Simulation summary

formula & case & method & remark & Ga-69 isotropic HFCC [MHz] & smallest-magnitude ⁶⁹Ga A-tensor principal value [MHz] & principal ⁶⁹Ga HFCC (middle in magnitude) [MHz] & ⁶⁹Ga hyperfine coupling Azz (largest-magnitude principal value) [MHz] \\
\hline
Ga2O3 in the amorphous phase & Ga atom (neighbours O at 1.84, 1.85, 1.87 and 1.89 Å; nearest metal Ga at 2.93 Å; 4.32 Å from the defect) at an O vacancy (charge +1; the missing O was bonded to 3 Ga; nearest metals Ga at 1.7 Å, Ga at 2.1 Å, Ga at 2.4 Å, Ga at 3.2 Å and Ga at 3.4 Å) & HSE06 on r²SCAN geometries & not checked against measurements; a learned potential made the glass; this method's Ga and In couplings were 30 to 70% too small in two measured radicals; the isotropic part lacks core polarization; this form is never the stable one in HSE06 & 54.0 & 52.1 & 52.5 & 57.6 \\
a-InGaZnO4 at a low density of 5.24 g/cm³ & Ga atom (neighbours O at 1.83, 1.84 and 1.89 Å; nearest metal Zn at 2.99 Å; 1.81 Å from the defect) with the most spin in its sphere at an O vacancy (charge +1; the missing O was bonded to 1 In, 2 Ga and 1 Zn; nearest metals Ga at 1.8 Å, Ga at 1.9 Å, In at 2.7 Å, Zn at 2.9 Å and Zn at 3.7 Å) & LAK on r²SCAN geometries & not checked against measurements; a learned potential made the glass; the isotropic part lacks core polarization; this form is never the stable one in HSE06 & 1856 & 1786 & 1786 & 1997 \\
amorphous Ga-Zn oxide (Ga:Zn = 5:1) & Ga atom (neighbours O at 1.91, 1.92, 1.94, 1.96 and 1.98 Å; nearest metal Ga at 2.83 Å; 4.82 Å from the defect) at an O vacancy (charge +1; the missing O was bonded to 2 Ga and 1 Zn; nearest metals Ga at 1.6 Å, Zn at 2.0 Å, Ga at 2.5 Å, Ga at 2.8 Å and Ga at 3.2 Å) & HSE06 on r²SCAN geometries & not checked against measurements; a learned potential made the glass; this method's Ga and In couplings were 30 to 70% too small in two measured radicals; the isotropic part lacks core polarization; this form is never the stable one in HSE06 & 51.3 & 49.7 & 49.7 & 54.6 \\